Calculated properties

With r2SCAN meta-GGA, we obtain for Al2Rh3Sr (P6/mmm, hexagonal) an absorption of a small sphere in water (400 to 700 nm) of 26 μm²/μm³ and an absorption of a small sphere in water (700 to 1350 nm) of 4.9 μm²/μm³.

Calculations on Ti3PtN (Cmcm) with r2SCAN meta-GGA yield an absorption of a small sphere in water (400 to 700 nm) of 16 μm²/μm³ and an absorption of a small sphere in water (700 to 1350 nm) of 4.6 μm²/μm³.

Calculations on AlMg2Si2 (P4/mbm, tetragonal) with r2SCAN meta-GGA yield an absorption of a small sphere in water (400 to 700 nm) of 6.7 μm²/μm³ and an absorption of a small sphere in water (700 to 1350 nm) of 6.6 μm²/μm³.

With r2SCAN meta-GGA, we obtain for GaNi2Hf2 (Cmmm, orthorhombic) an absorption of a small sphere in water (400 to 700 nm) of 15 μm²/μm³ and an absorption of a small sphere in water (700 to 1350 nm) of 5.1 μm²/μm³.

Calculations on Al5Mn (P-62m, hexagonal) with r2SCAN meta-GGA yield an absorption of a small sphere in water (400 to 700 nm) of 7.1 μm²/μm³ and an absorption of a small sphere in water (700 to 1350 nm) of 1.9 μm²/μm³.

Calculations on SnAs3 (Pmm2, orthorhombic) with r2SCAN meta-GGA yield an absorption of a small sphere in water (400 to 700 nm) of 9.5 μm²/μm³ and an absorption of a small sphere in water (700 to 1350 nm) of 2.4 μm²/μm³.

With r2SCAN meta-GGA, we obtain for perovskite-type Rh3DyB an absorption of a small sphere in water (400 to 700 nm) of 10 μm²/μm³ and an absorption of a small sphere in water (700 to 1350 nm) of 3.5 μm²/μm³.

With r2SCAN meta-GGA, we obtain for LaNiAl3 (Pnma) an absorption of a small sphere in water (400 to 700 nm) of 13 μm²/μm³ and an absorption of a small sphere in water (700 to 1350 nm) of 5.0 μm²/μm³.

Calculations on Pt2PdFe (R3m, rhombohedral) with r2SCAN meta-GGA yield an absorption of a small sphere in water (400 to 700 nm) of 14 μm²/μm³ and an absorption of a small sphere in water (700 to 1350 nm) of 2.9 μm²/μm³.

With r2SCAN meta-GGA, we obtain for Pd5Sb (Cmmm, orthorhombic) an absorption of a small sphere in water (400 to 700 nm) of 17 μm²/μm³ and an absorption of a small sphere in water (700 to 1350 nm) of 4.2 μm²/μm³.

With r2SCAN meta-GGA, we obtain for YbAgAuSi2 (I-4m2) an absorption of a small sphere in water (400 to 700 nm) of 17 μm²/μm³ and an absorption of a small sphere in water (700 to 1350 nm) of 9.1 μm²/μm³.

Calculations on Co2FeAl (P4/mmm) with r2SCAN meta-GGA yield an absorption of a small sphere in water (400 to 700 nm) of 13 μm²/μm³ and an absorption of a small sphere in water (700 to 1350 nm) of 5.3 μm²/μm³.

Calculations on dimolybdenum nitride (Mo2N) (Pbcn, orthorhombic) with r2SCAN meta-GGA yield an absorption of a small sphere in water (400 to 700 nm) of 11 μm²/μm³ and an absorption of a small sphere in water (700 to 1350 nm) of 3.8 μm²/μm³.

With r2SCAN meta-GGA, we obtain for Ga3Pt4Ca2Si (P-4m2, tetragonal) an absorption of a small sphere in water (400 to 700 nm) of 25 μm²/μm³ and an absorption of a small sphere in water (700 to 1350 nm) of 3.9 μm²/μm³.

With r²SCAN+rVV10, we obtain for Sn2InGeTe4 (P2/m, monoclinic) an absorption of a small sphere in water (400 to 700 nm) of 8.8 μm²/μm³ and an absorption of a small sphere in water (700 to 1350 nm) of 2.6 μm²/μm³.

With r2SCAN meta-GGA, we obtain for CrTaSi4 (C2/m, monoclinic) an absorption of a small sphere in water (400 to 700 nm) of 7.2 μm²/μm³ and an absorption of a small sphere in water (700 to 1350 nm) of 4.0 μm²/μm³.

Calculations on Cd2Eu5Sb5F (Cmcm, orthorhombic) with r²SCAN+rVV10 yield an absorption of a small sphere in water (400 to 700 nm) of 7.2 μm²/μm³ and an absorption of a small sphere in water (700 to 1350 nm) of 4.5 μm²/μm³.

Calculations on NiCrV6 (Cmmm, orthorhombic) with r2SCAN meta-GGA yield an absorption of a small sphere in water (400 to 700 nm) of 11 μm²/μm³ and an absorption of a small sphere in water (700 to 1350 nm) of 3.4 μm²/μm³.

Calculations on GaCo6V (P4/mmm, tetragonal) with r2SCAN meta-GGA yield an absorption of a small sphere in water (400 to 700 nm) of 12 μm²/μm³ and an absorption of a small sphere in water (700 to 1350 nm) of 3.2 μm²/μm³.

Calculations on MoNbGe (Pnma, orthorhombic) with r2SCAN meta-GGA yield an absorption of a small sphere in water (400 to 700 nm) of 12 μm²/μm³ and an absorption of a small sphere in water (700 to 1350 nm) of 5.0 μm²/μm³.

With r2SCAN meta-GGA, we obtain for InAu6Ag2 (C2/m, monoclinic) an absorption of a small sphere in water (400 to 700 nm) of 29 μm²/μm³ and an absorption of a small sphere in water (700 to 1350 nm) of 1.2 μm²/μm³.

Calculations on In2Au5Ge (P1, triclinic) with r2SCAN meta-GGA yield an absorption of a small sphere in water (400 to 700 nm) of 12 μm²/μm³ and an absorption of a small sphere in water (700 to 1350 nm) of 2.2 μm²/μm³.

With r2SCAN meta-GGA, we obtain for Ga4Mn2Ti (I4/mmm, tetragonal) an absorption of a small sphere in water (400 to 700 nm) of 12 μm²/μm³ and an absorption of a small sphere in water (700 to 1350 nm) of 5.6 μm²/μm³.

Calculations on ZnRh2Co (Fm-3m, cubic) with r2SCAN meta-GGA yield an absorption of a small sphere in water (400 to 700 nm) of 13 μm²/μm³ and an absorption of a small sphere in water (700 to 1350 nm) of 3.2 μm²/μm³.